According to HSE06, YAg5Se4 (Immm) has a computed band gap of 0.55 eV.

At the HSE06 level, Co5Cr3O16 (Cm) shows a computed band gap of 0.48 eV.